an interstitial O2 molecule in amorphous In-Zn oxide (In:Zn = 1:3), at a site beside a void where it rests at charge 0 as a triplet O2 molecule, with O bonded to Zn at 2.45 Å, In at 2.46 Å, and O bonded to Zn at 2.34 Å by HSE06 (remark: a learned potential made the glass; not checked against measurements, and a related check on crystals missed; one site in one model) => (1−/2−) double acceptor level below the conduction band 0.30 eV